{"formula": "Sn2InPd3", "sg": "P6/mmm", "case": "P6/mmm order with 30% unlike pairs", "xc": "PET-OMAD-S (machine-learned potential)", "relative energy taking the P6/mmm atomic ordering with 60% unlike-species pairs as zero [meV per atom]": 7.057}